First-principles data

With SCAN+rVV10, we obtain for magnesium metasilicate post-perovskite a median of the optical transition energies of 14.41 eV.

Calculations on stannite Cu2ZnGeS4 (space group I-42m) (+3% shear strain between [001] and [100]) with r2SCAN meta-GGA yield a median of the optical transition energies of 5.103 eV, a strain-induced change in total energy of 2.644 meV/atom and a shearing stress (τ) of 1.545 GPa.

With r2SCAN+D4, we obtain for AgHg2InS4 (space group Cm) a median of the optical transition energies of 4.008 eV.

Calculations on Mg2SnSiN4 (space group I-42m) (-0.5% uniaxial strain along [001]) with vdW-DF2 yield a median of the optical transition energies of 7.188 eV.

With HSE06+BSE, we obtain for bismuth sulfide (space group P21/m) a median of the optical transition energies of 3.370 eV.

With rev-vdW-DF2, we obtain for alpha-selenium dioxide (at 1.5 GPa) a median of the optical transition energies of 6.235 eV.

Calculations on magnesium pyroarsenate (space group C2/m) (on the lattice of Mg2Ta2O7) with r2SCAN meta-GGA yield a median of the optical transition energies of 10.09 eV.

With optB86b-vdW, we obtain for CaSn2Se3 (space group P-3m1) a median of the optical transition energies of 2.913 eV.

With r2SCAN meta-GGA, we obtain for Hf2Fe2Ir2AlGa (space group P-4m2) a median of the optical transition energies of 2.030 eV.

Calculations on PtTl2F6 (space group P-3m1) (+3% uniaxial strain along [1-100], other dimensions held) with DFT (PBEsol) yield a median of the optical transition energies of 6.858 eV, a strain-induced change in total energy of 1.199 meV/atom and an axial stress under uniaxial loading (tensile positive) of 1.242 GPa.

Calculations on silver aluminum selenide (space group P-4m2) (-3% biaxial strain in the (001) plane) with DFT (PBEsol) yield a median of the optical transition energies of 4.911 eV, a strain-induced change in total energy of 8.752 meV/atom and a mean in-plane normal stress in the tension-positive convention of -1.928 GPa.

With r2SCAN meta-GGA, we obtain for cotunnite HfO2 (space group Pnma) (+1% uniaxial strain along [010]) a median of the optical transition energies of 9.461 eV, a strain-induced change in total energy of 0.875 meV/atom and an axial stress under uniaxial loading (tensile positive) of 2.910 GPa.

Calculations on AgH2OCl (space group Pmma) (+2% biaxial strain in the (001) plane) with r2SCAN+D4 yield a median of the optical transition energies of 9.262 eV, a strain-induced change in total energy of 0.802 meV/atom and a mean in-plane normal stress in the tension-positive convention of 0.571 GPa.

Calculations on Rb3CoH6 (space group Fm-3m) (+1.2% biaxial strain in the (111) plane) with r2SCAN meta-GGA yield a median of the optical transition energies of 6.964 eV, a strain-induced change in total energy of 0.535 meV/atom and a mean in-plane normal stress in the tension-positive convention of 0.573 GPa.

With rev-vdW-DF2, we obtain for selenium (space group P-1) (at 1 GPa) a median of the optical transition energies of 2.752 eV.

Calculations on rhombohedral double perovskite Ba2BiTaO6 (at 4 GPa) with r2SCAN meta-GGA yield a median of the optical transition energies of 7.320 eV.

With r2SCAN meta-GGA, we obtain for PbGe3Te4 (space group R3m) (at 1 GPa) a median of the optical transition energies of 2.219 eV.

Calculations on ZrTeF2 (space group Pmmn) (on the lattice of ThTeF2) with DFT (PBEsol) yield a median of the optical transition energies of 2.148 eV.

With HSE06+BSE, we obtain for SrAsH (space group R3m) a median of the optical transition energies of 3.898 eV.

With DFT (PBEsol), we obtain for KNaCu2C4 (space group P4/mmm) a median of the optical transition energies of 4.012 eV.

With r2SCAN meta-GGA, we obtain for trirutile zinc tantalate (+1.5% biaxial strain in the (100) plane, other dimensions held) a median of the optical transition energies of 7.017 eV, a strain-induced change in total energy of 7.321 meV/atom and a mean in-plane normal stress in the tension-positive convention of 6.880 GPa.

With HSE06+BSE, we obtain for PbS (space group Cmcm) (at 4 GPa) a median of the optical transition energies of 3.177 eV.

With HSE06+BSE, we obtain for MgTe (space group F-43m) (-4.5% uniaxial strain along [111], other dimensions held) a median of the optical transition energies of 4.731 eV.

Calculations on carbon dioxide (space group P42/mnm) with DSH (remark: doubtful: the result may have an error that comes from the set-up or the analysis) yield a median of the optical transition energies of 15.79 eV.